Computed values

Task: estimate the hybrid DFT (HSE06) result for the (Ca_Hf + F_O) complex in monoclinic hafnium(IV) oxide (ground-state structure at each charge state q) (remark: not checked against measurements).
Answer: change in defect formation energy at -1.5% volumetric strain under hydrostatic deformation, charge state -1, Fermi level at the VBM 156 meV, change in defect formation energy at +1.5% volumetric strain under hydrostatic deformation, charge state -1, Fermi level at the VBM -146 meV, change in defect formation energy at -2% biaxial strain in the (001) plane for charge state -1, with the Fermi level at the VBM 316 meV, change in defect formation energy at +2% biaxial strain in the (001) plane for charge state -1, with the Fermi level at the VBM -292 meV, change in defect formation energy at -1% strain under uniaxial stress along [100], charge state -1, Fermi level at the VBM 89 meV and change in defect formation energy at +1% strain under uniaxial stress along [100], charge state -1, Fermi level at the VBM -93 meV

Q: What does DFT (r2SCAN) give for an In atom (bonded to 5 O; 3.50 Å from the defect) at an O vacancy (charge 0; the missing O was bonded to 3 In and 1 Ga; nearest metals Ga at 1.6 Å, In at 2.0 Å, In at 2.3 Å, In at 2.7 Å and Ga at 3.4 Å) in a-In-Ga-O (cation ratio In:Ga = 3:1) (remark: such values missed their lab check, which had only other elements; a learned potential made the glass; it may ionize in a larger cell)?
A: The ¹¹⁵In quadrupolar coupling constant C_Q is 178 MHz and the electric field gradient asymmetry parameter is 0.61.